DFT results

1. tetragonal Zn2Au2La (space group I4/mmm), +1.5% strain applied along the [001] axis: r²SCAN+SOC atomic volume 20.7 Å3/atom
2. orthorhombic HgAu2SiS2Se2 (space group Fmm2): HISS+SOC atomic volume 23.2 Å3/atom